Computed values

Crystal & Case & Functional & Remark & Minimum vacancy–ruthenium separation after structural relaxation [Å] & Minimum vacancy–oxygen separation after structural relaxation [Å] & Minimum vacancy–hafnium separation after structural relaxation [Å] & Minimum vacancy–aluminum separation after structural relaxation [Å] & Optimised nearest-neighbour separation of the displaced oxygen from ruthenium [Å] & Distance from the moved O to the nearest O (after relaxation) [Å] \\
\hline
short-circuited RuAl(110)/HfO2(001)/RuAl(110) capacitor with a ferroelectric Pca2_1 film & 8 cation planes thick, CsCl-type RuAl strained to fit the film, abrupt single-domain model, polarization counted from cubic fluorite, polarized from bottom to top, with one O moved from the film's outermost layer into the electrode at the bottom interface, one per 79 Å², neutral cell & r²SCAN+rVV10 & not checked against measurements & 2.14 & 2.45 & 2.20 & 1.77 & 2.13 & 2.68 \\